adsorbed CF₂ on alpha-cristobalite SiO₂(101), 4.9 single SiOH/nm² (coverage 0.61 per nm², reacted: CHOF2 (with OH from the surface, on Si)) was studied in ωB97M-V//r²SCAN+rVV10 (remark: the same calculation in r2SCAN+rVV10 missed its lab check; other products may be lower), where its energy change on reactive adsorption of the gas-phase molecule (negative if exothermic) equals -1.39 eV.
CHOH* dissociation to COH* + H* over the hexagonal MoSi₂(101̄1) surface with Si termination was studied in RPBE//rev-vdW-DF2 (remark: the barrier may be too low, as DFT didn't follow the whole path), where its activation energy from the adsorbed reactant equals 0.97 eV.
Within transition-state theory on rev-vdW-DF2//r²SCAN+rVV10, the reaction O-H* + HfCl4 → O-HfCl3* + HCl at a full inhibitor layer of (dimethylamino)trimethylsilane (bound by SiMe3(NMe2) + H* → SiC3H9* + C2H7N; 3.9 per nm²) on non-crystalline Ta₂O₅ with 4.7 surface OH groups per square nanometer (at a gas pressure of 10 Pa, in a 1.27 nm² simulation cell) (remark: not checked against measurements; a higher saddle may lie on the way; an unconfirmed saddle; one patch of a glass that a learned potential made; the slab has a lower form; with estimated vibrations) is found to have a log k (base 10, k in s⁻¹) for the surface reaction from the adsorbed state at 250 °C of -16.9.
Within ωB97M-V without VV10//ωB97X-D3(BJ), gaseous RuF4 (name: ruthenium tetrafluoride) is found to have an electric dipole moment of 0.01 D.
Within transition-state theory on r²SCAN+rVV10, tetrakis(tert-butoxo)hafnium adsorbed on amorphous Si₃N₄ with surface densities of 4.3 NH₂ and 4.3 NH per nm² (2.33 nm² surface unit cell) (remark: not checked against measurements; one patch of a glass that a learned potential made; the slab has a lower form) is found to have an activation energy of non-dissociative desorption at 250 °C (Arrhenius) of 1.40 eV, a log10 of the frequency factor for molecular desorption in s⁻¹ at 250 °C of 24.1, a log10 of the rate coefficient for molecular desorption in s⁻¹ at 150 °C of 7.4, a log10 of the rate coefficient for molecular desorption in s⁻¹ at 250 °C of 10.6 and a log10 of the rate coefficient for molecular desorption in s⁻¹ at 350 °C of 12.7.
A Ge_S center in 1T-hafnium disulphide (P3̄m1) was studied in r²SCAN+rVV10 with HSE06 band edges (remark: a charge may not be stable; a further charge may be stable), where its lowest stable charge state q equals -2 e.
Within transition-state theory on r²SCAN+rVV10, the reaction [C4H7O]* + Hf(OtBu)4 → OtBu* + [C4H7O]Hf(OtBu)3* (Hf(OtBu)4 = tetrakis(tert-butoxo)hafnium) at a full inhibitor layer of butanal (bound by butanal → C4H7O* + ½ H2; 3.8 per nm²) on clean Ru(0001) (at a gas pressure of 10 Pa, in a 1.57 nm² simulation cell) (remark: not checked against measurements; from a constrained structure, not a true saddle; with estimated vibrations) is found to have a log10 of the forward prefactor in s⁻¹ at 250 °C, with the adsorbed state as the initial state of 11.8 and a log k (base 10, k in s⁻¹) for the surface reaction from the adsorbed state at 250 °C of -22.3.
an isolated slab with 6 metal-atom layers built from bulk P21/c HfO₂ in the (1̄11) orientation (lanthanum doping in the outermost cation plane, 2 La in place of Hf plus 1 O vacancy per 44 Å², bare surfaces) was studied in one-shot HSE06 on r²SCAN+rVV10 orbitals and geometries (remark: not checked against measurements), where its energy to incorporate lanthanum from hexagonal La₂O₃ while expelling monoclinic HfO₂ equals -0.563 eV per La.
aqueous [Co(NH3)(OH)(H2O)4]²⁺ (octahedral, singlet) was studied in ωB97M-V/SMD//B3LYP-D4 with no outer waters, where its partial charge on Co from IAO population analysis equals 1.45 e, its intrinsic atomic orbital charge on the ammonia ligand equals 0.34 e, its mean IAO partial charge on the H₂O ligands equals 0.19 e, its hydroxo ligand charge q(OH) from IAO population analysis equals -0.54 e and its intrinsic atomic orbital (IAO) charge of the most positive hydrogen equals 0.449 e.
Pd at a Σ = 13 (510)[001] symmetric tilt GB in body-centred cubic Mo (1 solute atom per 0.76 nm²) was studied in DFT (r2SCAN) (remark: only its sign was checked against measurements), where its effect of solute on work of separation, per solute atom, Rice-Wang (positive = cohesion-enhancing, negative = embrittling), ground-state solute site on either fracture surface equals -1.28 eV and its solute-induced change in work of separation, with the solute at its most stable site on either fracture surface equals -0.27 J m-2.
Within r²SCAN+rVV10, polar orthorhombic (Pca21) ZrO2 with Y on 6.25% of the cation sites, Si on 3.12% of the cation sites and compensating vacancies on 1.56% of the O sites (stress-free, one quasi-random Zr29Y2SiO63 cell, uniform polarization reversal with oxygen crossing the cation planes, through Pbcm) is found to have an average anion displacement relative to the cations of 0.771 Å and an effective charge per anion over the polarisation reversal path of -2.01 e.
Within r²SCAN-D4/SMD//B3LYP-D4, the aqueous reaction H2O2 + SiF3(SiH2OH) → H2O + SiF3(OSiH2OH) (undissociated molecules at 1 mol/L in pure water, no explicit solvent) (remark: checked against only a few measurements) is found to have a ΔG of reaction (25 °C) of -565.0 kJ mol⁻¹.
Within HISS, an O vacancy with added NH near the interface of amorphous Al₂O₃ on amorphous InGaZnO₄ (within non-crystalline InGaZnO₄, 0.2 Å from interface no. 1) (remark: one site in one model; not checked against measurements) is found to have a NH binding energy (positive = bound) vs. the free radical, charge state +1 before and after of 3.47 eV, a NH binding energy (positive = bound) vs. the free radical, charge state 0 before and after of 4.49 eV and a binding energy relative to an isolated NH radical (positive if bound) with the Fermi level at the conduction band minimum of amorphous InGaZnO₄ of 4.49 eV.
A Xe atom (no bond to the surface) of reacted XeF2 (split into Xe (with no bond to the surface) and 2 × F (on Ti)) on O/TiN(111) (1 ML in bulk-continuation N sites, 1/3 of the O present as OH) (θ = 1.08 nm⁻²) was studied in r²SCAN+rVV10 (remark: an idealized termination; other products may be lower), where its vertical position with respect to the top non-H surface atom prior to adsorption equals 3.3 Å.
A surface Rh atom (bonded to 9 Rh, and to Br of the adsorbate; level with the adsorbate-free surface's top heavy atom; one of 3 alike) beside adsorbed atomic Br on bare Rh(111) (coverage 1.01 per nm²) was studied in RPBE ΔSCF on r²SCAN+rVV10 geometries, where its binding energy Eb of the rhodium 3d5/2 level with respect to the Fermi energy after calibration to one experimental line equals 306.87 eV and its ΔBE(Rh 3d5/2) vs. the substrate peak equals -0.35 eV.
Within ωB97M-V//PBE0-D3(BJ), the gas-phase reaction TiCp2Cl2 + H2O → TiCp2Cl(OH) + HCl (remark: not checked against measurements; the barrier from the reactants' complex may be much higher) is found to have a ΔH‡ (298 K), one step, relative to separated reactants of 89.1 kJ mol⁻¹, an apparent Gibbs free energy barrier of the single step at 298 K and 1 bar, relative to infinitely separated reactants of 137 kJ mol⁻¹, an apparent Gibbs free energy barrier of the single step at 500 K and 1 bar, relative to infinitely separated reactants of 170 kJ mol⁻¹ and an apparent Gibbs free energy barrier of the single step at 700 K and 1 bar, relative to infinitely separated reactants of 203 kJ mol⁻¹.
the gas-phase ion-pair formation e⁻ + GaCl(NMe2) → Ga(NMe2)⁺ + Cl⁻ + e⁻ was studied in CCSD(T)//ωB97X-D3(BJ) (remark: not checked against measurements), where its Eth (thermochemical, 0 K) equals 6.43 eV.
a free pair of neutral germanium and xenon atoms (lowest electronic state found, unrestricted calculation) was studied in scalar-relativistic r²SCAN, where its expectation value of S² at a separation of 0.7 Å equals 2.03, its expectation value of S² at a separation of 0.8 Å equals 2.02, its expectation value of S² at a separation of 0.9 Å equals 2.02, its expectation value of S² at a separation of 1 Å equals 2.01, its expectation value of S² at a separation of 1.1 Å equals 2.01 and its expectation value of S² at a separation of 1.2 Å equals 2.01.
the aqueous equilibrium [Zr(OH)4(H2O)2] + C2H5NO2 ⇌ [Zr(C2H4NO2)(OH)3(H2O)] + 2 H2O (ligand, in any protonation state: glycinate) was studied in ωB97M-V/SMD//B3LYP-D4 with no outer waters (remark: not checked against measurements, and ωB97M-V/SMD's mean absolute error on binding constants is 8.1 log units), where its logarithmic equilibrium constant log K at 25 °C equals 6.9 and its standard free energy of reaction (ΔG°_r, 25 °C) equals -39.6 kJ mol⁻¹.
interstitial O in amorphous InGaZnO4 (charge -2, as an oxide ion, with O bonded to Ga at 1.88 Å, In at 2.16 Å, In at 2.17 Å) was studied in DFT (r2SCAN) (remark: a learned potential made the glass), where its maximum harmonic wavenumber ν̃_max of the defect atoms, host held fixed equals 546 cm-1 and its q_Bader of that O equals -1.29 e.
a free-standing (-111) film of 5 cation layers cut from monoclinic (P21/c) Hf0.5Zr0.5O2 (Hf and Zr in alternate planes, with 4 × (O replaced by NH) on each face per 44 Å² cell) was studied in PBEsol on r²SCAN+rVV10 geometries (remark: not checked against measurements), where its surface energy γ (mean of both faces, relative to the crystal and free NH3 and H2O at 0 K) equals 2.64 J m-2, its relative energy ΔE with the bulk m-phase (P21/c) and isolated NH₃ and H₂O at 0 K as reference states equals 724.1 meV per cation and its total-energy change per substitution of NH for O on the bare film, with uptake of NH₃ and release of H₂O (negative when energetically favoured) equals 1.037 eV.
Within hybrid DFT (HSE06), a Ge_Ga center in zinc-blende gallium(III) phosphide (F4̄3m) (remark: a lower state may be missing; a further charge may be stable; this method missed its lab check) is found to have a highest stable charge q of 1 e.
Within r²SCAN+rVV10, a shorted capacitor of tetragonal (P4mm) BaTiO3 (001) between Cr(001) electrodes (16 cation planes thick, ending in TiO2 below and BaO above, bcc Cr strained to fit the film, single domain, polarized away from the top interface, reached by spontaneous reversal from the opposite polarity) (remark: the same calculation in HSE06 missed its lab check; carriers spilled into the film in r2SCAN+rVV10, so barriers and fields reflect a pinned band edge, not the interface) is found to have an EC − EF at the interface that the polarisation points away from of -0.49 eV, an EC − EF at the interface that the polarisation points towards of 0.03 eV, a p-type Schottky barrier with polarisation pointing away from the interface of 2.72 eV and a p-type SBH (polarization into the interface) of 2.20 eV.
the gas-phase reaction Al(CH3O)(CH3)2 → Al(CH3O) + C2H6 was studied in r²SCAN+rVV10//PBE0-D3(BJ) (remark: not checked against measurements), where its molar enthalpy of reaction at 298 K equals 124.1 kJ mol⁻¹.
Within optB86b-vdW on r²SCAN geometries, Al on C's site in MoC (P-6m2) (remark: not checked against measurements) is found to have a dissolution energy of Al with bulk Al and diamond as reference states of 5.28 eV.
Within r²SCAN+rVV10, the reaction 1/2 Cl2(g) → Cl(surface) on initially clean Ir(111) after adsorption of 11.8 Cl atoms per nm² (surface unit cell of 0.76 nm²) (remark: this method missed its lab check; a rebuilt layer, which a real surface needn't reach) is found to have a mean energy of reaction for building up this coverage from zero of -1.50 eV and a mean energy of reaction for raising the coverage from 7.9 per nm² to this value of -0.75 eV.
Within r²SCAN+rVV10, a single Ru adatom on W(110) with Cu in a quarter of its top layer (remark: not checked against measurements; the added element's arrangement is assumed) is found to have a lowest hopping diffusion barrier of 1.234 eV and an exchange-mechanism migration barrier of the adatom at the surface of 1.191 eV.
Within r²SCAN+rVV10, NaCl-type Al₀.₇₅Sc₀.₂₅N with magnesium substituting for 18.8% of the cations and charge-balancing vacancies at 6.25% of the nitrogen positions (zero external stress, random alloy modelled by one Al₂₇Sc₁₂Mg₉N₄₅ SQS) is found to have a volume/cation of 18.99 Å3.
Within HSE06 on r²SCAN geometries, an In atom (bonded to 5 O; 3.73 Å from the defect) at interstitial H (charge -1; as a hydroxyl; nearest metals In at 2.6 Å, In at 2.7 Å, In at 2.8 Å, In at 2.8 Å and Zn at 3.1 Å) in non-crystalline In–Ga–Zn oxide with [In]:[Ga]:[Zn] = 4:2:3 (remark: such values missed their lab check, which had only other elements; a learned potential made the glass; it may ionize in a larger cell; metals trap two of the electrons, and in HSE06 such forms are almost never as stable as charge +1; includes a lasting rearrangement of the glass) is found to have a ¹¹⁵In quadrupole coupling C_Q (eQV_zz/h) of -117 MHz.
S on the Al sublattice at the Σ3 (112)[11̄0] symmetric tilt GB of Cu3Au-structured Al₃Sc (solute replacing Al at 0.3 Å from the GB plane, coverage of 1 atom per 1.64 nm²) was studied in DFT (r2SCAN) (remark: not checked against measurements), where its E_seg vs. substitutional solute in bulk Al₃Sc (E_seg < 0: segregation favored) equals -1.31 eV.
Within rev-vdW-DF2//r²SCAN+rVV10, an inhibitor layer of ethanol (bound by EtOH + OH* → C2H5O* + H2O) on Cu₂O(100) with 5.6 bridging OH/nm² (model of native copper oxide) (1.43 nm² surface unit cell) (remark: r2SCAN+rVV10 missed its lab check on layers' densities and losses) is found to have a ΔE_rxn per added molecule, 0 → 0.7 nm⁻² of -0.14 eV, a ΔE_rxn per added molecule, 0.7 → 1.4 nm⁻² of -0.18 eV, a ΔE_rxn per added molecule, 1.4 → 2.1 nm⁻² of -0.17 eV, a ΔE_rxn per added molecule, 2.1 → 2.8 nm⁻² of -0.21 eV, a ΔE_rxn per added molecule, 2.8 → 3.5 nm⁻² of -0.12 eV and a ΔE_rxn per added molecule, 3.5 → 4.2 nm⁻² of -0.16 eV.
A Zn atom (with a share of the trapped electrons; neighbours O at 1.95, 2.01 and 2.03 Å; nearest metal In at 2.53 Å; 1.66 Å from the defect) at an O vacancy (charge 0; the missing O was bonded to 2 In and 2 Zn; nearest metals Zn at 1.7 Å, In at 2.2 Å, In at 2.6 Å, Zn at 3.0 Å and Ga at 3.1 Å) in amorphous In-Ga-Zn oxide (In:Ga:Zn = 1:1:2) was studied in LAK ΔSCF on r²SCAN geometries (remark: not checked against measurements; a learned potential made the glass), where its Zn 2p XPS binding energy shift vs. the mean over Zn atoms in the defect-free film equals -0.33 eV.